DFT results

AgTaCl6 (R-3), neutral Cl interstitial, 32-atom cell; revM06; theoretical electronic gap between occupied and empty levels 2.249 eV; net spin magnetisation per cell 1 μB; largest local spin magnetic moment μ_spin 0.215 μB